Simulation summary

compound	system	functional	remark	thermodynamic charge-state transition energy (+2/+1) from the valence band top of In0.5Ga0.5As [eV]	thermodynamic charge-state transition energy (+1/0) from the valence band top of In0.5Ga0.5As [eV]
O vacancy with added N near the Al2O3/In0.5Ga0.5As(110) interface	in a-Al2O3, 0.3 Å from In0.5Ga0.5As/Al2O3 interface 1 at the top In0.5Ga0.5As(110) surface	DFT-r2SCAN	one site in one model; one charge is only metastable; includes a wider rearrangement of the stack; the same calculation in HSE06 missed its lab check	-1.35	-0.36